Calculated properties

CF2O* on Ir(211); detailed balance with unit sticking on r²SCAN+rVV10//rev-vdW-DF2 (remark: the same calculation in rev-vdW-DF2 missed its lab check on binding energies); log10 of the desorption rate constant in s⁻¹ (200 °C): 3.2; log10 of the desorption rate constant in s⁻¹ (300 °C): 5.5; log10 of the desorption rate constant in s⁻¹ (400 °C): 7.2
SrIrO3/t-PbZr0.5Ti0.5O3 (P4mm)/SrIrO3 (001) junction with IrO2-terminated electrodes at zero bias (short circuit), 17 cation planes thick, ending in PbO, ordered alloy, cubic perovskite SrIrO3 strained to fit the film, abrupt single-domain model, planes counted from the interface that the polarization points away from; r²SCAN+rVV10 (remark: not checked against measurements); out-of-plane polar cation-anion offset in cation plane 1: 0.37 Å; out-of-plane polar cation-anion offset in cation plane 2: 0.31 Å; out-of-plane polar cation-anion offset in cation plane 3: 0.42 Å; out-of-plane polar cation-anion offset in cation plane 4: 0.32 Å; out-of-plane polar cation-anion offset in cation plane 5: 0.43 Å; out-of-plane polar cation-anion offset in cation plane 6: 0.32 Å
W (space group Im-3m), tensile axis ∥ [221], all other σij = 0; RPBE (remark: the same calculation in r2SCAN missed its lab check); ideal tensile strength (first peak of the true stress): 39.4 GPa
Ta-doped 2H-MoSe2 (P63/mmc) with 2% of Mo sites substituted (3.2×10²⁰ cm⁻³), layered bulk crystal, periodic neutral dopants, pristine r2SCAN+rVV10 cell, no SOC; r²SCAN on r²SCAN+rVV10 geometries (remark: not checked against measurements); Fermi level below the valence band edge (undoped host with as many holes in jellium): 0.179 eV
low-cristobalite SiO2(101) with 4.9 single silanol groups per square nanometre, reaction O-BCl2* + H2O → O-BCl(OH)* + HCl (co-reactant's ligand exchange; following O-H* + BCl3 → O-BCl2* + HCl; the grafted B is bonded to one O of the surface), 1.63 nm² slab cell; RPBE//r²SCAN+rVV10 (remark: r2SCAN+rVV10 missed its lab check on barriers); activation barrier (from the adsorbed state): 0.44 eV; transition-state energy (relative to the separated reactants): 0.04 eV; reverse barrier (from the adsorbed products): 0.70 eV; overall barrier (largest rise from any state to a later one, desorption included): 0.44 eV
C (space group Fd-3m), Sb on C's site, charge +1, no free-carrier scattering, 1e20 defects/cm³; PBEsol (partly with r²SCAN force constants) + T-matrix and Boltzmann transport (remark: the same calculation in r2SCAN missed its lab check on dopants that give free carriers; from a small supercell, whose images affect the defect strongly); mean phonon-defect scattering rate (4 THz): 9.9 ns⁻¹; mean phonon-defect scattering rate (6 THz): 690 ns⁻¹; mean phonon-defect scattering rate (8 THz): 220 ns⁻¹; mean phonon-defect scattering rate (12 THz): 72 ns⁻¹; mean phonon-defect scattering rate (16 THz): 120 ns⁻¹; mean phonon-defect scattering rate (24 THz): 100 ns⁻¹
non-crystalline Al2O3 with 7.2 surface OH groups per square nanometer, reaction O-H* + SiMe3(NMe2) → O-SiMe3* + HNMe2 (SiMe3(NMe2) = (dimethylamino)trimethylsilane), lateral cell area: 1.11 nm²; HSE06-D3(BJ)//r²SCAN+rVV10 (remark: not checked against measurements; one patch of a glass that a learned potential made; the slab has a lower form); reaction energy (from the separated reactants to the separated products): -1.12 eV
amorphous SiO2 network averaging 1/6 OH group per Si atom (model stoichiometry Si36O75H6), one Ar atom; r²SCAN+rVV10 (remark: not checked against measurements; the glass is a bond-switching model); solution energy at the lowest site (from the free gas, negative if bound, median over 5 cells): -0.26 eV; solution energy at the lowest site with zero-point energy (from the free gas, negative if bound, median over 5 cells): -0.25 eV
AlRh (space group Pm-3m), O atoms randomly occupying interstitial sites, c = 2.8/100 per lattice site, no phonons, direction-averaged; PBEsol + Kubo-Greenwood (remark: not checked against measurements); residual resistivity: 72.5 μΩ cm; residual resistivity per defect concentration: 26 μΩ cm per % of sites
amorphous In-Ga oxide (In:Ga = 1:1), O atom (bonded to 3 In and 1 Ga at 2.05 to 2.23 Å), defect-free, quenched sample 1; DFT-r2SCAN (remark: such values missed their lab check; a learned potential made the glass); quadrupole coupling C_Q of ¹⁷O: 1.45 MHz; field-gradient asymmetry η: 0.80
a-InGaZnO4 cooled at a rate of 270 × 10¹² K/s, O atom (bonded to 2 In and 2 Zn; 3.76 Å from the defect) at an O vacancy holding two H (charge +2; as one H on metal and a hydroxyl; the missing O was bonded to 1 In, 1 Ga and 2 Zn; nearest metals Ga at 1.8 Å, In at 2.1 Å, Zn at 2.4 Å, Zn at 2.5 Å and In at 3.5 Å); DFT-r2SCAN (remark: not checked against measurements; a learned potential made the glass; without the cell's charged background, about 0.2 eV higher per unit of positive charge; with the core hole its sign may differ); initial-state O 1s binding-energy shift (relative to its element's mean in the defect-free film): 0.20 eV; initial-state O 1s binding-energy shift (relative to the same atom without the defect): 0.05 eV
wurtzite AlN with 16.7% Be and 16.7% Sn on the cation sublattice, fully relaxed, single Al32Be8Sn8N48 SQS, single domain; DFT-r2SCAN (remark: not checked against measurements); elastic constant C11: 356 GPa; elastic constant C12: 124 GPa; elastic constant C13: 102 GPa; elastic constant C33: 341 GPa; elastic constant C44: 105 GPa
ceria (CeO2) (space group Fm-3m), Ru interstitial defect; r²SCAN with HSE06 band edges (remark: a lower state may be missing; an unsure finite-size correction; a charge may not be stable; such peaks were too low in GaN); emission peak if radiative (hole capture at charge +3): 0.88 eV
zinc-blende GaAs, C substitutional on As, defect charge -1, conc. 1E20 cm-3, temp. 300 K, relaxation-time approx., w/o free-carrier scattering; HSE06 (partly with r²SCAN force constants) + T-matrix and Boltzmann transport (remark: the same calculation in r2SCAN missed its lab check on dopants that give free carriers; the defect's scattering is probably a little low); phonon frequency (below which 50% of the heat is carried): 1.5 THz; phonon mean free path (below which 50% of the heat is carried): 320 nm
bare β-Si3N4(10-10) slab, etch step Cl2(g) → Cl (on 1 N) + Cl (on 1 Si), with the surface's N-Si parted (Cl2 breaking its Cl-Cl bond), periodic slab with a lateral area of 1.32 nm²; rev-vdW-DF2//r²SCAN+rVV10 (remark: not checked against measurements); reaction energy (from the separated reactants to the product): -3.77 eV
the gas-phase dissociative ionization e⁻ + RhMe(CO) → Rh(CO) + CH3⁺ + 2 e⁻; r²SCAN-D4//ωB97X-D3(BJ) (remark: not checked against measurements); thermochemical threshold energy at 0 K: 12.52 eV